Computed values

Compound  Space group  Case  Theory  Remark  Result
4H-silicon carbide  -  silver interstitial, 4H polytype, charge 0, spin 1/2, about Cs symmetry, nucleus: Si with 3 C at 1.79 to 1.96 Å, 1 Ag at 2.15 Å and 3 Si at 2.44 to 2.55 Å, with the most spin  PBEsol on HSE06 geometries  this charge is never the stable one  Voronoi spin population of the atom 0.273 electrons
single W atom adsorbed at a close-packed step of V(110)  -  -  transition-state theory on RPBE with PBEsol's prefactor  the same calculation in r2SCAN+rVV10 missed its lab check on barriers; the adatom is metastable, as it's lower once it enters or rearranges the surface  per-path rate constant for interlayer hopping down the step at 25 °C 1.5e-19 s⁻¹; per-path rate constant for interlayer hopping down the step at 100 °C 2.9e-13 s⁻¹; per-path rate constant for interlayer hopping down the step at 250 °C 4.3e-06 s⁻¹; per-path rate constant for interlayer hopping down the step at 400 °C 0.040 s⁻¹
Ga interstitial in a-W4N  -  relaxed from the largest voids, site-averaged  r2SCAN meta-GGA  a learned potential made the glass  Bader charge of Ga at its equilibrium site -0.05 e; Bader atomic volume of Ga in the relaxed resting position 12.8 Å3; magnetic moment of Ga at its equilibrium site 0 μB; nearest-neighbor distance of Ga in the relaxed structure 2.32 Å
H-terminated Si(111) (one H per surface Si atom)  -  reaction Si-H* + SiH(NMe2)3 → Si-SiH(NMe2)2* + HNMe2 (ligand exchange on a hydrogen-ended surface), simulation cell of area 1.15 nm²  rev-vdW-DF2//r²SCAN+rVV10  not checked against measurements; a higher saddle may lie on the way; the saddle covers only part of the step  activation energy Ea measured from the adsorbed state 1.20 eV; ΔETS (vs. separated reactants) 0.66 eV; reverse barrier from the adsorbed products 0.92 eV; largest energy rise from any state to any later state along the reaction coordinate, including product desorption 1.20 eV
thermal ALD of Ni2Al3 on Al-terminated Ni2Al3(10-11) from Ni(iPr-dad)2, then AlH3(N(CH3)3)  -  doses: 10 Pa for 2 s then 100 Pa for 10 s, with 5 s purges, iPr-dad: 1,4-diisopropyl-1,4-diazabutadiene  a mean-field microkinetic model on rev-vdW-DF2 (worse than guessing on published processes)  this model missed its lab check; the precursor already loosens a ligand as it lands; the model has no sink for the precursor's carbon, so any that stays limits growth; the cycles deposit an excess of the co-reactant's metal, with solid AlN favoured; the co-reactant alone keeps depositing its own metal; not yet steady  net Al growth per cycle at 400 °C 960000 atoms/nm²; net Ni growth per cycle at 400 °C 0.00 atoms/nm²
NH3-aided breaking of the Si-Si bond by H2O under aqueous conditions in silicon modeled as the cluster Si(SiH3)3-SiH3  -  3 additional explicit H₂O, etchant at 1 mol L⁻¹, associative reaction path  PBE0-D3(BJ)/SMD//B3LYP-D4  this method missed its lab check  Gibbs free energy of the reactant complex relative to the separated reactants at 25 °C 28.3 kJ/mol; ΔG‡(TS1) vs. separated reactants (Si–O formation + H transfer, 25 °C) 83.4 kJ/mol; Gibbs free energy at 25 °C of adduct intermediate Int1 referenced to the infinitely separated reactants 74.5 kJ/mol; ΔG(TS2, Si–Si cleavage) vs. separated reactants at 25 °C 106.6 kJ/mol; Gibbs energy of the 2nd intermediate with respect to the infinitely separated reactants at 25 °C (bond ruptured, new group attached to the centre) 96.1 kJ/mol; ΔG of the product complex vs. separated reactants (25 °C) -2.9 kJ/mol
HfH(NH2) adsorbate on the Hf/N-terminated HfN(100) facet  -  -  rev-vdW-DF2  -  d(N–H) in the adsorbate 1.03 Å
tetragonal rutile stannic oxide  -  gallium-for-tin substitution, charge state +1, free-carrier scattering neglected, defect concentration 1 × 10²⁰ cm⁻³, directionally averaged  r²SCAN + T-matrix and Boltzmann transport  this method missed its lab check on dopants that give free carriers; the defect's scattering is probably a little low  κ_lat at room temperature with the defect modeled as a pure force-constant perturbation 30.2 W/m-K
amorphous Ga-Zn-O with Ga:Zn = 1:2  -  Zn atom (bonded to 4 O at 1.89 to 2.05 Å), pristine structure from quench run 7  r²SCAN with semicore states  such values missed their lab check; a learned potential made the glass  ⁶⁷Zn quadrupole coupling constant (C_Q) 20.9 MHz
N vacancy near the heterointerface of Al0.5Ga0.5N grown pseudomorphically on GaN(0001)  -  4.2 Å into GaN from interface 1, Ga-polarity (0001) face of GaN touching Al0.5Ga0.5N, 4 bonds to Ga  HSE06 hybrid DFT  one site in one model  total spin magnetization in charge state +1 0.00 μB; shortest Ga···Ga separation across the vacancy, charge state +1 3.19 Å
HCl adsorbed on the SiCl-precovered Si-terminated NbSi2(10-12) surface (3.9 SiCl/nm²)  -  A = 1.53 nm²  optB88-vdW//rev-vdW-DF2  the same calculation in rev-vdW-DF2 missed its lab check on clean surfaces  adsorption energy, with more negative values meaning stronger binding -0.34 eV; adsorption energy penalty vs. the clean surface (positive = weaker binding) -0.07 eV
reaction in which H2SO5 oxidizes the Si-Si bond of the silicon model cluster Si(SiH3)2F-SiH3 in water  -  explicit solvation +3 H2O, 1 M etchant, components pre-bound, alternative to the lowest path located, one-step oxidation  PBE0-D3(BJ)/SMD//B3LYP-D4  this method missed its lab check  activation free energy at 25 °C (largest rise from the reactants or any earlier minimum) 97.6 kJ/mol
clean In0.5Ga0.5As(110)  -  surface As atom (bonded to 2 Ga and In, and to Si of the adsorbate; 0.5 Å below the adsorbate-free surface's top heavy atom) beside reacted SiCl4 (split into Cl3Si (on As) and Cl (on Ga)), adsorbed at a surface density of 0.69 × 10¹⁴ per cm²  r²SCAN+rVV10  the alloy is an ordered stand-in; other products may be lower  minimum As–Ga bond length 2.50 Å; longest As–Ga bond 2.61 Å; d_As-In 2.66 Å; surface–adsorbate As–Si bond length 2.31 Å
beta-silicon nitride  -  carbon–hafnium defect pair (C_Si–Hf_Si), charge -1, spin 1/2, about Cs symmetry, nucleus: Hf with 5 N at 2.01 to 2.30 Å, part of the defect, 2.97 Å from the atom with the most spin  HSE06 hybrid DFT  the isotropic part lacks core polarization  principal component of A(¹⁷⁷Hf) with the smallest absolute value 50.4 MHz; intermediate-magnitude principal value of the ¹⁷⁷Hf hyperfine tensor 52.3 MHz; ¹⁷⁷Hf principal hyperfine coupling constant (largest in magnitude) 53.4 MHz
InGaZnO4 (amorphous, low density, 5.53 g/cm³)  -  Ga atom (bonded to 4 O; 3.18 Å from the defect) at an O vacancy (charge +2; the missing O was bonded to 1 In, 1 Ga and 2 Zn; nearest metals Zn at 1.5 Å, Ga at 2.3 Å, In at 2.4 Å, Ga at 3.2 Å and Zn at 3.3 Å)  r2SCAN meta-GGA  such values missed their lab check; a learned potential made the glass  quadrupole interaction constant C_Q of the ⁷¹Ga nucleus -12.9 MHz; asymmetry ηQ of the quadrupole coupling tensor 0.73
monoclinic hafnium dioxide  -  vacancy–hydrogen defect pair (V_O–H_i), oxygen site having 4 hafnium neighbours, mean distance 2.20 Å, excess of spin-up over spin-down worth 1 μB at charge 0 and 0 μB at charge -1, charge 0 relaxed to a metastable form  DD-r²SCAN  one charge is never the lowest (negative U); such values missed their lab check  Franck–Condon energy EFC in final charge state 0, from the ground-state geometry of initial charge state -1 1.67 eV; Franck–Condon energy EFC in final charge state -1, from the ground-state geometry of initial charge state 0 1.20 eV
the reaction RuF5* → RuF4* + F* on Al-terminated RuAl(100) precovered with 22.3 Ru per nm²  -  1.07 nm² cell  optB88-vdW//rev-vdW-DF2  the same calculation in rev-vdW-DF2 missed its lab check on clean surfaces' barriers; the layer has a lower arrangement that the search missed; counts from the reactant's rearranged layer; the layer is metastable; further bonds break past the saddle  saddle-point energy with respect to the gaseous reactant -5.39 eV; TS energy shift, covered minus clean surface, gas-referenced 3.18 eV
amorphous mixed oxide of indium, gallium and zinc in the atomic proportions 1:3:6  -  Zn atom (bonded to 4 O at 1.90 to 2.15 Å), pristine structure from quench run 5  r²SCAN with semicore states  such values missed their lab check; a learned potential made the glass  ⁶⁷Zn quadrupole coupling constant (C_Q) 27.1 MHz
copper  Fm-3m, #225  substitutional-interstitial Co-H pair (Co on the Cu site), 108-site cell, d_pair = 3.99 Å, 1 host neighbor in common, CN(H–Cu) = 6  r2SCAN meta-GGA  -  change in total relaxation volume on association of the two defects 0.0 Å3; largest displacement among the host lattice atoms 0.04 Å; Bader charge on Co 0.20 e; shortest cobalt-copper distance 2.51 Å; distance of the cobalt atom from its nominal lattice position 0.01 Å; Bader charge on H -0.28 e
amorphous In-Ga oxide (In:Ga = 1:1)  -  In atom (bonded to 5 O at 2.01 to 2.17 Å), defect-free, quenched sample 7  r²SCAN with semicore states  such values missed their lab check, which had only other elements; a learned potential made the glass  ¹¹⁵In C_Q -183 MHz
Ru1 Ti1  Pm-3m, #221  rhodium diffusing by the vacancy mechanism, at a Ru lattice site with a paired Ru vacancy, rich limits bounded by the pure elements or by spontaneously forming vacancies, no competing compounds included  PBEsol on r²SCAN geometries  the same calculation in r2SCAN missed its lab check; an upper bound; diffusion in real samples may be far faster  Q with thermal equilibrium vacancies (Ru-rich limit) 6.83 eV; Q with thermal equilibrium vacancies (Ti-rich limit) 5.32 eV
rock-salt lead sulphide  -  tin-for-sulfur substitution  r²SCAN+rVV10 with HSE06 band edges  a further charge may be stable; a lower state may be missing; this method missed its lab check  minimum stable charge state -2 e
Ca,Ta-codoped polar orthorhombic Hf0.5Zr0.5O2 (Pca2₁) with 6.25% Ca and 12.5% Ta on the cation sites  -  zero pressure, one Hf13Zr13Ta4Ca2O64 SQS  r2SCAN meta-GGA  not checked against measurements  lattice parameter a 5.272 Å; cell parameter b 5.045 Å; lattice parameter c 5.086 Å
α-cristobalite SiO2(101) with 4.9 single silanols per nm²  -  gain peak (mostly the O-H stretch of OH bonded to Si) in the infrared difference spectrum (after less before, reacting groups only, field normal to the surface, 20 cm-1 line width) of the step Hf-O-H* + TiCl4 → Hf-O-TiCl3* + HCl (earlier: HfCl4 binds at O-H and loses Cl as HCl, then H2O replaces the grafted group's Cl with OH, releasing HCl (three times)), 1.6 nm² cell  r²SCAN+rVV10  such values missed their lab check in r2SCAN+rVV10; the product may have lower forms  harmonic wavenumber 3827 cm⁻¹